DFT results

At the r2SCAN level, CsPbSb in P3m1 shows a highest Γ-point phonon frequency of the simulation cell of 135.3 cm-1.

According to r2SCAN, Na₃AlAsP in C2/m, no. 12 has a highest Γ-point phonon frequency of the simulation cell of 389.4 cm-1 and a ΔH_mix relative to Na₃AlAs₂ (Ibam) and Na₃AlP₂ (Ibam) of 1.262 meV per atom.

According to PBEsol, indium(III) antimonide (InSb) has a highest Γ-point phonon frequency of the simulation cell of 171.6 cm-1.

According to PBEsol, CsAgZnSe₂ in I4̄m2, no. 119 (remark: doubtful: it relaxed to a cell whose proportions differ from the given one's by over 8%) has a highest Γ-point phonon frequency of the simulation cell of 178.8 cm-1.

At the HSE06 level, SnSi₃O₈ in P3, no. 143 shows a highest Γ-point phonon frequency of the simulation cell of 1235 cm-1.

According to HSE06, ZnCdAl₃GaO₈ in P1̄, no. 2 has a highest Γ-point phonon frequency of the simulation cell of 740.9 cm-1 and a ΔH_mix relative to ZnCdGa₄O₈ (C2/m) and ZnCdAl₄O₈ (C2/m) of 10.28 meV per atom.

According to PBEsol, antiperovskite Ti₃InC has a highest Γ-point phonon frequency of the simulation cell of 661.7 cm-1, a Poisson's ratio (Voigt–Reuss–Hill average) of 0.240, a polycrystalline longitudinal elastic wave velocity v_l of 6.943 km/s, a S-wave velocity of the polycrystalline material of 4.060 km/s and a Debye characteristic temperature from elastic data of 545.7 K.

According to PBEsol, LaYNb2O8 in I-4 has a highest Γ-point phonon frequency of the simulation cell of 790.8 cm-1.

At the PBEsol level, CsBiS₂ in R3m, no. 160 shows a highest Γ-point phonon frequency of the simulation cell of 248.5 cm-1.

According to r2SCAN+D3(BJ), BeZnSe₂ in P4̄m2, no. 115 has a highest Γ-point phonon frequency of the simulation cell of 522.3 cm-1 and a ΔH_mix relative to ZnSe (F4̄3m) and BeSe (F4̄3m) of 26.67 meV per atom.

At the LDA level, rock-salt scandium phosphide in Fm3̄m, no. 225 shows a highest Γ-point phonon frequency of the simulation cell of 341.9 cm-1.

At the r2SCAN level, In3BiTa4O16 in P1 shows a highest Γ-point phonon frequency of the simulation cell of 865.1 cm-1.

According to r2SCAN, beta-molybdic oxide in P2₁/c, no. 14 has a highest Γ-point phonon frequency of the simulation cell of 1024 cm-1.

At the PET-OMat-S (machine-learned potential) level, ZrTaSi in P4/nmm, no. 129 shows a highest Γ-point phonon frequency of the simulation cell of 341.3 cm-1.

According to r2SCAN, germanium(IV) sulfide (GeS₂) in P4₁2₁2, no. 92 has a highest Γ-point phonon frequency of the simulation cell of 431.6 cm-1.

According to r2SCAN, In₂Ga₂SbAs₃ in Cm, no. 8 has a highest Γ-point phonon frequency of the simulation cell of 251.5 cm-1.

At the r2SCAN level, CsScTe₂ in C2/c, no. 15 shows a highest Γ-point phonon frequency of the simulation cell of 313.4 cm-1.

According to HSE06, CdHgZn₂Se₄ in I4̄, no. 82 has a highest Γ-point phonon frequency of the simulation cell of 211.1 cm-1 and a ΔH_mix relative to CdZnSe₂ (I4̄2d) and HgZnSe₂ (I4̄2d) of 0.186 meV per atom.

At the PBEsol level, lanthanum niobate (LaNbO₄) in I4₁/amd, no. 141 shows a highest Γ-point phonon frequency of the simulation cell of 867.1 cm-1.

According to r2SCAN, SnGe3S8 in P1 has a highest Γ-point phonon frequency of the simulation cell of 428.1 cm-1 and a ΔH_mix relative to SnS₂ (P21) and GeS₂ (P21) of -5.568 meV per atom.

According to r2SCAN, Si₂SnGe in Cc, no. 9 has a highest Γ-point phonon frequency of the simulation cell of 483.1 cm-1 and a ΔH_mix relative to SiGe (C2/c) and SiSn (C2/c) of 9.310 meV per atom.

According to PBEsol, BeHg₂Se₃ in Cmc2₁, no. 36 has a highest Γ-point phonon frequency of the simulation cell of 482.6 cm-1 and a direction-averaged hole mass m_h (harmonic mean) of 0.111 m_0.

At the r2SCAN level, NaNbO₂ in R3m, no. 160 shows a highest Γ-point phonon frequency of the simulation cell of 636.6 cm-1.

According to r2SCAN, lanthanum arsenate (LaAsO₄) in I4₁/amd, no. 141 has a highest Γ-point phonon frequency of the simulation cell of 853.9 cm-1.

At the HSE06 level, CaPb₃F₈ in Pm3̄m, no. 221 shows a highest Γ-point phonon frequency of the simulation cell of 349.1 cm-1 and a ΔH_mix relative to CaF₂ (Fm3̄m) and PbF₂ (Fm3̄m) of 14.39 meV per atom.

According to r2SCAN, K2MgBr2I2 in I4/mmm has a highest Γ-point phonon frequency of the simulation cell of 214.2 cm-1.

According to r2SCAN, TiGe₃O₈ in P4̄m2, no. 115 has a highest Γ-point phonon frequency of the simulation cell of 1098 cm-1.

According to r2SCAN, Ti₂N₂O in Cmc2₁, no. 36 has a highest Γ-point phonon frequency of the simulation cell of 879.7 cm-1.

According to PET-OMat-S (machine-learned potential), Ru₂CuAl₃ in P4/mmm, no. 123 has a highest Γ-point phonon frequency of the simulation cell of 383.5 cm-1.

According to r2SCAN+D3(BJ), NaLiZrF₆ in P312, no. 149 has a highest Γ-point phonon frequency of the simulation cell of 581.3 cm-1 and a ΔH_mix relative to Na₂ZrF₆ (P3̄1m) and Li₂ZrF₆ (P3̄1m) of 13.75 meV per atom.

According to r2SCAN, Zn3CdAs8 in P-3m1 has a highest Γ-point phonon frequency of the simulation cell of 198.7 cm-1 and a ΔH_mix relative to CdAs₂ (P3̄m1) and ZnAs₂ (P3̄m1) of 10.49 meV per atom.

At the PBEsol level, manganese monoxide (MnO) in Cmc2₁, no. 36 (under biaxial strain of -3% in the (001) plane) (remark: doubtful: it relaxed to a cell whose proportions differ from the given one's by over 8%) shows a highest Γ-point phonon frequency of the simulation cell of 527.9 cm-1, a maximum site-projected spin moment of 3.632 μ_B, a ΔE vs. the undeformed cell of 6.110 meV per atom and a mean in-plane stress (negative in compression) of -2.681 GPa. Experiment gives unstrained MnO (Fm-3m) an ordered moment of 5 μB (for Mn, neutron diffraction).